LDA run on Pd9Pb2Ge (space group P-3m1), same cell size and shape as Pd9SnPb2 finished: density of states within about 0.4 eV of the Fermi level = 0.475 states/eV per atom